| Compound | Symmetry | Case | Theory | Result |
|---|---|---|---|---|
| MgCu₂Zn₂O₅ | R3m, rhombohedral | - | MACE-MPA-0 (machine-learned potential) | frequency of the lowest Γ-point optical mode (negative values denote imaginary frequencies) 45.10 1/cm |
| Sc₄Al₃N₇ | R3̄m, rhombohedral | +1% biaxial strain in the (0001) plane | PBEsol | effective mass of electrons 0.33 m0 |